{"compound": "α-cristobalite SiO2(101) with 4.9 single silanols per nm²", "system": "reaction O-SiPh(OMe)2* + H2O + H2O → O-SiPh(OH)(OMe)* + MeOH + H2O (co-reactant's ligand exchange; following O-H* + SiPh(OMe)3 → O-SiPh(OMe)2* + MeOH; the grafted Si is bonded to one O of the surface), 1.63 nm² cell", "method": "rev-vdW-DF2//r²SCAN+rVV10", "remark": "not checked against measurements", "co-adsorption energy of both molecules before reaction (negative if bound) [eV]": -1.26, "reaction energy (from the separated reactants to the separated products) [eV]": 0.06, "reaction energy (from the separated reactants to the separated products, at the best site found) [eV]": -0.03, "reaction energy (from the separated reactants to the adsorbed products, before desorption) [eV]": -0.96, "desorption energy of both gaseous products [eV]": 1.02}